Simulation summary

Crystal	System	Theory	Remark	Result
Ru(dmbd)(CO) adsorbed on Ru(10-15)	dmbd: 2,3-dimethylbutadiene	rev-vdW-DF2	-	net QTAIM charge on the adsorbate -0.53 e; work function shift on adsorption at 1 adsorbate per 1.35 nm² -0.51 eV; highest harmonic vibrational frequency of the adsorbate 3078 1/cm
SiH₂I on Mo(110)	-	rev-vdW-DF2	some starts fell apart, so it may be short-lived	net QTAIM charge on the adsorbate -0.56 e; work function shift on adsorption at 1 adsorbate per 1.12 nm² 0.14 eV; highest harmonic vibrational frequency of the adsorbate 1452 1/cm